clean Cu(110), tetrakis(dimethylamido)hafnium adsorbed on a full inhibitor layer of butanethiol (bound by BuSH → C4H9S* + ½ H2; 5.6 per nm²), 1.08 nm² cell by rev-vdW-DF2//r2SCAN+rVV10 (remark: not checked against measurements) => energy of molecular adsorption, with negative values meaning bound -0.47 eV
a-InGaZnO (In:Ga:Zn = 2:1:2), O atom (of a hydroxyl; neighbours Zn at 2.11 Å (which has 4 O), In at 2.28 Å (5 O), In at 2.48 Å (5 O); H at 0.982 Å; 0.98 Å from the defect) at interstitial H (charge +1; as a hydroxyl; nearest metals In at 2.5 Å, Zn at 2.7 Å, In at 2.8 Å, Ga at 2.9 Å and In at 3.1 Å) by r2SCAN (remark: such values missed their lab check; a learned potential made the glass) => C_Q(¹⁷O) -4.76 MHz, asymmetry parameter η of the electric field gradient tensor 0.52
the reaction HCOOH* → HCOO* + H* on Mo(110) precovered with 7.1 F per nm², 1.12 nm² cell by r2SCAN+rVV10//rev-vdW-DF2 (remark: the same calculation in rev-vdW-DF2 missed its lab check on clean surfaces' barriers; the layer rearranges into a higher form than its reference, and a lower one may exist; any barrier to entering the layer is left out; further bonds break past the saddle) => TS energy vs. gas-phase reactant -1.21 eV
the gas-phase dissociation MoBr(CO)3⁻ → Mo(CO)3⁻ + Br by ωB97M-V//ωB97X-D3(BJ) (remark: not checked against measurements; unsure, as CCSD(T) disagrees) => dissociation energy (T = 0 K) 5.30 eV
Cl-covered Si(100)-p(2×1) with all dimers doubly occupied (one Cl per dimer Si), intact adsorbed AlCl3, coverage 0.85 per nm² by r2SCAN on r2SCAN+rVV10 geometries => vacuum-level shift upon adsorption (vs. the adsorbate-free surface) 0.72 eV
bixbyite-structured In2O3 (111) surface without adsorbates, etch step HF(g) → F (on 2 In) + H (on 1 O) (HF splitting its H-F bond, starting over In and O), 1.78 nm² cell by HSE06-D3(BJ)//r2SCAN+rVV10 (remark: not checked against measurements) => E(product) − E(separated reactants) -1.96 eV
Gd-substituted wurtzite Al0.75Sc0.25N (8.33% cation-site substitution), stress-free, one quasi-random Al32Sc12Gd4N48 cell by r2SCAN+rVV10 => unit-cell volume per cation site 23.60 Å3, unit-cell c/a ratio 1.538, mean wurtzite internal parameter u 0.3943
gas-phase ion-pair formation e⁻ + SnEt2Cl → SnEt2⁺ + Cl⁻ + e⁻ by PBE0-D3(BJ)//ωB97X-D3(BJ) (remark: not checked against measurements) => minimum energy thermochemically required for the reaction at 0 K 6.89 eV
reaction Mo(CO)6(g) + Si2Cl6(g) + 3 H2(g) → MoSi2(s) + 6 CO(g) + 6 HCl(g) by rev-vdW-DF2 (remark: this method missed its lab check, putting depositions too far uphill) => E_elec(products) − E_elec(reactants) 8.01 eV, reaction Gibbs energy at 200 °C with all gaseous species at partial pressures of 1 bar 2.85 eV, reaction Gibbs energy at 300 °C with all gaseous species at partial pressures of 1 bar 1.85 eV, reaction Gibbs energy at 400 °C with all gaseous species at partial pressures of 1 bar 0.86 eV
H3PO4-induced Si–Si bond scission in the silicon model cluster Si(OH)3–SiH3 in the aqueous phase, 3 further explicit waters, etchant at 1 mol/L, associative path by ωB97M-V/SMD//B3LYP-D4 (remark: this method missed its lab check; in ωB97M-V/SMD it lies below a neighboring minimum, so is no barrier from that side; the vibrations don't confirm a saddle) => Gibbs free energy of the first transition state (Si-O bond formation) relative to the separated reactants at 25 °C 53.4 kJ/mol
gaseous BrF2, name: bromine difluoride by ωB97M-V//ωB97X-D3(BJ) => Br(4p) character of the hole left by vertical ionisation 69 %, F(2p) character of the hole left by vertical ionisation 31 %, hole-orbital RMS radius (vertical ionisation) 1.4 Å
a-In-Zn-O (cation ratio In:Zn = 5:1), In atom (neighbours O at 2.10, 2.12, 2.22, 2.23, 2.31 and 2.46 Å; nearest metal Zn at 3.14 Å; 4.61 Å from the defect) at interstitial H (charge 0; as H on metal; nearest metals Zn at 1.9 Å, Zn at 2.8 Å, Zn at 3.0 Å, In at 3.0 Å and In at 3.1 Å) by r2SCAN (remark: a learned potential made the glass; this form is never the stable one in HSE06) => s-orbital spin population in the atom's PAW sphere 0.002 electrons, atomic p spin population (PAW sphere) 0.003 electrons, d-projected spin population within the atomic PAW sphere 0.002 electrons